DFT results

We ran HSE06 on rhombohedral MgMn$_2$F$_6$(0001) surface (R-3) (5.1 Å thick film) and found that its electron affinity χ is 2.45 eV. We ran r2SCAN on the (110) surface of Pt4PdNi5 (P4/mmm) (7.6 Å film) and found that its magnetic moment is 0.69 Bohr magnetons per atom. When cubic ordered RuGe$_{0.5}$Si$_{0.5}$ (Fm-3m) is calculated with r2SCAN, the D(E) averaged from about 0.4 eV below to about 0.4 eV above E$_F$ is 0.171 states/eV per atom. We ran HSE06 on orthorhombic Hf$_2$Zn$_3$(001) surface (Cmcm) (4.2 Å thick film) and found that its E$_{vac}$ − E$_F$ is 3.89 eV.